Calculated properties

Q: What does r²SCAN give for ordered MgSe₀.₅Te₀.₅ [I4̄2d, tetragonal] ((001)-plane biaxial strain: +1.2%)?
A: The lattice parameter a is 6.285 Å, the c is 12.16 Å, the mass density is 3.528 g/cc, the average distance from each atom to its closest neighbor is 2.647 Å, the minimum first-shell distance around Se is 2.598 Å and the largest Se–ligand distance in the first coordination shell is 2.598 Å.

Task: estimate the HSE06 result for Fe₃Cu [I4/mmm, tetragonal].
Answer: net magnetic moment μ 2.26 μB/atom

Task: estimate the PBEsol result for SnGeSiO6 [P312] (-1.5% biaxial strain in the (0001) plane).
Answer: static εr 12.0

Task: estimate the HSE06 result for Ba2LaBiO6 [C2/m] (-1.5% uniaxial strain along [010]).
Answer: lattice parameter a 10.70 Å, b-axis length 6.095 Å, c 6.278 Å, mass density 7.120 g/cc, average distance from each atom to its closest neighbor 2.243 Å and minimum first-shell distance around La 2.353 Å

Q: What does HSE06 give for SrRu₂GeAs [I4mm, tetragonal]?
A: The calculated band-gap energy is 0.00 eV.

Q: What does BEEF-vdW give for Nb₃Cu₂AuZn₆ [Cmmm, orthorhombic]?
A: The mean density of states in a window of roughly ±0.4 eV centred on EF is 0.419 states/eV per atom and the enthalpy of mixing ΔH_mix from the P4/mmm end members NbCuZn₂ and NbAuZn₂ is -1.504 meV/atom.

Task: estimate the r2SCAN+D3(BJ) result for MgCdSnS₃ [P3m1, trigonal] ((112̄0)-plane biaxial strain: -0.5%).
Answer: E_strain 0.424 meV/atom and average in-plane normal stress (+ tensile, − compressive) -0.662 GPa

Q: What does vdW-DF2 give for La₂CrMoO₈ [C2, monoclinic]?
A: The net magnetic moment μ is 0.16 μB/atom.